{"compound": "Mo₂SeS₃", "system": "two-dimensional (2D) nanosheet", "method": "SevenNet-l3i5 (machine-learned potential)", "remark": "doubtful: the cell and its end members may not have kept one structure", "E_mix (reference: MoS₂ and MoSe₂ sheets of the same type) [meV per atom]": 8.992}